{"compound": "BaCeO3", "space_group": "Imma", "system": "holes", "method": "r²SCAN + spin-orbit coupling", "thermoelectric power at 900 K and a carrier density of 1e+18 cm⁻³ [μV K⁻¹]": 783, "thermoelectric power at 900 K and a carrier density of 1e+19 cm⁻³ [μV K⁻¹]": 585, "thermoelectric power at 900 K and a carrier density of 1e+20 cm⁻³ [μV K⁻¹]": 390, "thermoelectric power at 900 K and a carrier density of 1e+21 cm⁻³ [μV K⁻¹]": 214}